| Compound | Case | Theory | WF [eV] |
|---|---|---|---|
| Ni2SnTe2 | sheet, bilayer, parallel stacking, Te over Te | r²SCAN+D3(BJ) | 5.0 |
| Ni3GeTe2 | sheet, two layers, turned 180°, Te over Te | r²SCAN+rVV10 | 4.4 |